Computed values

Mn impurity in a Σ3 [1-10](112) symmetric tilt boundary of FCC Rh, dopant on Rh site, 1.41 dopant atoms/nm² | r²SCAN (remark: the solute's site lies off the boundary plane) | shortest Mn-Rh distance 2.64 Å | Bader charge of the Mn solute 0.90 e | expansion normal to the boundary, relative to the clean one 0.00 Å | magnetic moment of the Mn solute 3.64 μB